Calculated properties

* baddeleyite (ZrO$_{2}$), (C$_\text{O}$–Hf$_\text{Zr}$) defect complex, charge -1, spin 1/2, on the O site with 4 Zr at a mean 2.21 Å, about C1 symmetry, nucleus: O with 4 Zr at 2.14 to 2.28 Å, 2.69 Å from the atom with the most spin: hybrid DFT (HSE06) (remark: this charge is never the stable one) principal ¹⁷O hyperfine value (smallest in size) -1.42 MHz, principal ¹⁷O hyperfine value (middle in size) -1.83 MHz, principal ¹⁷O hyperfine value (largest in size) -14.2 MHz, core-polarization part of the isotropic ¹⁷O hyperfine coupling 3.08 MHz
* reaction Ru(C6H6)(chd)* → Ru(chd)* + C6H6* on Ru(10-15) precovered with 1.2 chd per nm², 1.69 nm² cell, chd: 1,3-cyclohexadiene: RPBE//rev-vdW-DF2 (remark: an adsorbate's ring lies on the surface, and has nearly left its metal; DFT didn't follow the whole path) activation barrier from the adsorbed reactant 0.21 eV
* pristine p(2×2)-reconstructed Si(100) with buckled dimers, O atom (bonded to H and C) of intact adsorbed phenol, coverage = 0.85/nm2: HSE06 ΔSCF on r²SCAN+rVV10 geometries (remark: not checked against measurements) core-level O 1s binding-energy shift (relative to O bonded to H and C in gaseous phenol) -1.03 eV
* anion-doped polar o-ZrO$_{2}$ with 3.12% of the anion sites occupied by N and 1.56% of the O sites vacant as charge compensation, biaxially strained (0%) (001) film, Zr$_{32}$O$_{61}$N$_{2}$ cell, single-domain polarization reversal passing through the tetragonal phase: HSE06 on r²SCAN+rVV10 geometries calculated band gap (at the transition state) 4.74 eV
* pristine (010) facet of Pnma NiSi (smallest lattice constant b), surface Si atom (bonded to 6 Ni and Si, and to Hf of the adsorbate; 1.4 Å below the adsorbate-free surface's top heavy atom) beside intact adsorbed HfI4, coverage = 0.89/nm2: r²SCAN on r²SCAN+rVV10 geometries (remark: the thin slab distorts; the surface is metastable, as it has a lower form; partly dissociated, with a bond stretched by over 18%; at best metastable, as a reacted form is lower) Bader charge of Si (ground state) 0.47 e, Bader charge of Si (with the core hole, counting its charge) -0.37 e
* all-amorphous Al$_{2}$O$_{3}$-on-InGaZn$_{4}$O$_{7}$ stack, Al atom (bonded to 4 O at 1.82 to 2.09 Å and 1 Zn at 2.77 Å; 1.9 Å from the defect's centre; 0.1 Å into the amorphous InGaZn4O7 from the interface) at an O vacancy (charge 0; 0.1 Å into the amorphous Al2O3 from the interface) in a stack: PBEsol ΔSCF on HSE06 geometries (remark: atoms' shifts narrowly missed their lab check; one small model of the interface; includes a wider rearrangement of the stack; the frozen core made Al's shifts 12% off in test molecules; includes this model's interface dipole) core-level Al 2p binding-energy shift (relative to the mean line inside the amorphous Al2O3 without the defect) -0.23 eV, initial-state part of the Al 2p shift (relative to the mean line inside the amorphous Al2O3 without the defect) 0.64 eV, final-state (screening) part of the Al 2p shift (relative to the mean line inside the amorphous Al2O3 without the defect) -0.87 eV
* ZrSi$_{2}$ in No. 63, Cr$_\text{Si}$, most stable of the symmetry-inequivalent sites, chemical-potential limits from the pure elements or the onset of spontaneous vacancies, other compounds neglected: optB86b-vdW on r²SCAN geometries (remark: not checked against measurements) solution energy (Zr-rich, Cr from bulk Cr) 0.66 eV, solution energy (Si-rich, Cr from bulk Cr) 1.66 eV
* α-cristobalite SiO2(101) with 4.9 single silanols per nm², reaction O-WF5* + H2 → O-WHF4* + HF (co-reactant's ligand exchange; following O-H* + WF6 → O-WF5* + HF; the grafted W is bonded to one O of the surface), 1.63 nm² cell: ωB97M-V//r²SCAN+rVV10 (remark: not checked against measurements) adsorption energy before reaction (negative if bound) -0.09 eV, reaction energy (from the separated reactants to the separated products) 1.29 eV, reaction energy (from the separated reactants to the adsorbed products, before desorption) 0.78 eV, desorption energy of the gaseous product 0.51 eV
* clean bixbyite In$_{2}$O$_{3}$(111) surface, Cl atom (in Cl2HSi; bonded to Si; Cl-Si 2.02 Å) of reacted SiHCl3 (split into Cl2HSi (on O) and Cl (on In)), coverage = 0.56/nm2: r²SCAN ΔSCF on r²SCAN+rVV10 geometries (remark: its lab check passed, but had no case like this; other products may be lower) core-level Cl 2p3/2 binding energy (from the vacuum level of the adsorbate-free surface, calibrated to one measured line) 205.67 eV
* 4H-SiC, (H$_\text{i}$–O$_\text{i}$) defect complex, total magnetic moment 1 μB for q = 0 and 0 μB for q = -1, metastable configuration at q = -1: DFT (r2SCAN) (remark: one charge is never the lowest (negative U); one charge would lose its carrier to a band; this method missed its lab check) transition level above valence band (0/-1) 2.73 eV, transition level below conduction band (0/-1) -0.12 eV
* an As vacancy near the interface of Al2O3 on Ga-terminated GaAs(001), 7.6 Å into the GaAs from interface 1, the upper cation-terminated (001) face of GaAs against Al2O3, at a site bonded to 4 Ga: HISS (remark: one site in one model; a metastable level in HSE06; the same calculation in HSE06 missed its lab check) transition level above valence band of GaAs (+3/+2) 0.21 eV, transition level above valence band of GaAs (+1/0) 0.99 eV, transition level above valence band of GaAs (0/-1) 0.93 eV
* Mo in No. 229, Al_Mo–P_Mo defect pair, 108-site supercell, pair separation 3.23 Å, lattice-site separation 3.15 Å, 4 common host neighbors: DFT (r2SCAN) shortest P-Mo distance 2.72 Å, displacement of P off the lattice site 0.02 Å
* clean Ir(111), band of the umbrella of CH3 bonded to N (mixed with the antisymmetric deformation of CH3 bonded to Si; 2 modes per cell) at the reacting site after the step SiMe3* → SiMe2* + Me* (earlier: SiMe3(NMe2) dissociates at its bond to NMe2), in-plane cell area of 1.0 nm²: rev-vdW-DF2 (remark: such values missed their lab check in r2SCAN+rVV10; the product may have lower forms) harmonic wavenumber (intensity-weighted mean) 1397 cm-1
* a (001) superlattice of rock-salt MgO and ZnO, 2 and 2 cation planes in turn, stress-free, space group P4/nmm, pseudocubic axes a ≤ b: PBEsol on r²SCAN+rVV10 geometries (remark: not checked against measurements) mean Born effective charge of O along a -2.18 e, mean Born effective charge of O along b -2.18 e, mean Born effective charge of O along c -2.16 e
* a single Cu adatom on Pt(111) with a quarter monolayer of O: transition-state theory on PBEsol with r²SCAN+rVV10's prefactor (remark: not checked against measurements; the added element's arrangement is assumed) rate per path of hopping in the easiest direction (25 °C) 1.4e+08 s⁻¹, rate per path of hopping in the easiest direction (100 °C) 1e+09 s⁻¹, rate per path of hopping in the easiest direction (250 °C) 9.8e+09 s⁻¹, rate per path of hopping in the easiest direction (400 °C) 3.4e+10 s⁻¹
* amorphous gallium-zinc oxide (1:5 Ga:Zn), Zn atom (bonded to 4 O; 2.53 Å from the defect) at an O vacancy (charge +2; the missing O was bonded to 4 Zn; nearest metals Zn at 1.6 Å, Zn at 1.9 Å, Zn at 2.2 Å, Zn at 2.5 Å and Zn at 3.1 Å): LAK on r²SCAN geometries (remark: such values missed their lab check; a learned potential made the glass; includes a lasting rearrangement of the glass) quadrupole coupling C_Q of ⁶⁷Zn 22.1 MHz
* WC in P-6m2, free-standing 1.28 nm thick (0001) film, 9 atomic layers, both faces W-terminated, with 6.8 H atoms/nm² adsorbed in an ordered layer on the top face, 300 K, current along [11-20], by projection on atomic spheres: DFT (r2SCAN) share of the ballistic conductance (on the adsorbed H) 0.5 %, share of the ballistic conductance (layer 1 from the top, W) 32.8 %, share of the ballistic conductance (layer 2 from the top, C) 1.9 %, share of the ballistic conductance (layer 3 from the top, W) 13.5 %, share of the ballistic conductance (layer 4 from the top, C) 0.5 %, share of the ballistic conductance (layer 5 from the top, W) 11.4 %
* monoclinic HfO$_{2}$, (Ba$_\text{Hf}$–Ta$_\text{Hf}$) defect complex, charge -2, spin 1/2, about C1 symmetry, nucleus: Hf with 7 O at 2.04 to 2.24 Å, 4.02 Å from the atom with the most spin: hybrid DFT (HSE06) net spin on the atom (in its Voronoi cell) 0.004 electrons, net d spin on the atom (in its PAW sphere) 0.004 electrons
* tetragonal BaTiO$_{3}$ in No. 99, vanadium on the Ba site: hybrid DFT (HSE06) (remark: the perfect host is probably unstable at 0 K) distance from the V atom to its nearest neighbour, O (charge +3) 1.54 Å, displacement of the V atom from the lattice site (charge +3) 1.25 Å, distance from the V atom to its nearest neighbour, O (charge +1) 1.94 Å, displacement of the V atom from the lattice site (charge +1) 1.11 Å, distance from the V atom to its nearest neighbour, O (charge 0) 2.00 Å, displacement of the V atom from the lattice site (charge 0) 0.90 Å
* β-Si$_{3}$N$_{4}$(0001) surface with 6.0 NH$_{2}$ and 6.0 NH groups per nm², etch step (*N)2(*NH)Si(NH2) + HF(g) + H2O(g) → (*N)2(*NH)SiF + H2O(g) + NH3(g) (HF replacing NH2, with H2O as the proton's relay), surface area of 1.50 nm² per cell: ωB97M-V//r²SCAN+rVV10 with a CCSD(T) cluster correction (remark: not checked against measurements) co-adsorption energy of both molecules before reaction (negative if bound) -1.28 eV, reaction energy (from the separated reactants to the separated products) -0.99 eV, reaction energy (from the separated reactants to the adsorbed products, before desorption) -1.80 eV, desorption energy of both gaseous products 0.81 eV
* Mo$_{3}$Al in No. 223, Cr$_\text{Mo}$: RPBE on r²SCAN geometries (remark: not checked against measurements) solution energy (against bulk Cr and bulk Mo) 0.45 eV
* wurtzite AlN in No. 186, Mo$_\text{Al}$, charge -1, spin 2, about C1 symmetry, nucleus: Mo with 4 N at 2.11 to 2.18 Å, part of the defect and with the most spin: PBEsol on HSE06 geometries net spin on the atom (in its Voronoi cell) 2.641 electrons
* gas-phase ligand exchange Rh(Me-amd)(CO)2 + GeH4 → RhH(CO)2 + GeH3N(C(CH3)(NCH3))(CH3), Me-amd: N,N'-dimethylacetamidinate: ωB97X-D3(BJ) activation entropy at 298 K and 1 bar (from separated reactants, singlet path) -155.9 J/(mol K), zero-point contribution to the activation enthalpy (from separated reactants, singlet path) 6.5 kJ/mol
* hydroxylated α-Al2O3(0001), with 15.3 bridging OH per nm², Cl atom (in ClTi; bonded to Ti) of the adsorbed product of the step O-H* + (O)2TiCl2* → (O)3TiCl* + HCl (earlier: TiCl4 binds at O-H and loses Cl as HCl, then the grafted group loses Cl as HCl to another O-H), coverage 0.73 per nm²: r²SCAN ΔSCF on r²SCAN+rVV10 geometries (remark: its lab check passed, but had no case like this; the product may have lower forms) core-level Cl 2p3/2 binding energy (from the vacuum level of the adsorbate-free surface, calibrated to one measured line) 202.94 eV
* reactant complex of the gas-phase protolysis Ti(N(CH3)2)2Cl2 + CH3OH → Ti(N(CH3)2)2(CH3O)Cl + HCl, multiplicity = 1: r²SCAN-D4//ωB97X-D3(BJ) (remark: not checked against measurements) enthalpy at 298 K relative to the separated reactants -38.8 kJ/mol
* clean GaP(110) slab, etch step SF4(g) → F (on 1 Ga) + SF3 (on 1 P) (SF4 breaking its S-F bond), surface area of 1.25 nm² per cell: r²SCAN+rVV10 (remark: not checked against measurements) reaction energy (from the separated reactants to the product) -0.91 eV
* gas-phase dissociative electron attachment e⁻ + P(SMe)3 → P(SMe)2 + SMe⁻: CCSD(T)//ωB97X-D3(BJ) (remark: not checked against measurements) thermochemical threshold energy at 0 K 0.81 eV
* amorphous InGaZnO_x (In/Ga/Zn molar ratio 2/1/3), In atom (neighbours O at 2.12, 2.17, 2.18 and 2.29 Å; H at 1.82 Å; nearest metal Zn at 2.99 Å; 1.82 Å from the defect) at an O vacancy holding two H (charge 0; as two H on metals; the missing O was bonded to 3 In and 1 Zn; nearest metals In at 2.0 Å, Zn at 2.3 Å, In at 2.5 Å, In at 2.5 Å and Zn at 2.6 Å): HSE06 ΔSCF on r²SCAN geometries (remark: not checked against measurements; a learned potential made the glass) core-level In 3d binding-energy shift (relative to its element's mean in the defect-free film) 0.00 eV
* NbAl$_{3}$ in No. 139, Fe$_\text{Al}$, most stable of the symmetry-inequivalent sites: optB86b-vdW on r²SCAN geometries (remark: not checked against measurements) solution energy (against bulk Fe and bulk Al) 1.33 eV
* InAl$_{3}$P$_{4}$ in No. 215, Ni$_\text{In}$, chemically ordered alloy, growth conditions giving the lowest formation energy, Δμ(Ni) = -0.66 eV, Δμ(In) = -0.45 eV with respect to elemental Ni and In: r²SCAN with HSE06 band edges (remark: the defect may not keep this charge in a larger cell; not checked against measurements) formation energy with Fermi level at valence band top (charge +3) 2.78 eV, formation energy with Fermi level at valence band top (charge +2) 2.16 eV
* bare MgO(100), Ga atom (bonded to 3 C, and to O of the surface) of intact adsorbed GaEt3, coverage 0.71 per nm²: HSE06 ΔSCF on r²SCAN+rVV10 geometries (remark: its lab check passed, but had no case like this; its calibration, in a metal, may not carry over) core-level Ga 2p3/2 binding energy (from the vacuum level of the adsorbate-free surface, calibrated to one measured line) 1120.65 eV
* gaseous Rh(SiH3)2(hfac)(CO)2, hfac: hexafluoroacetylacetonate: ωB97X-D3(BJ) dipole moment 2.00 D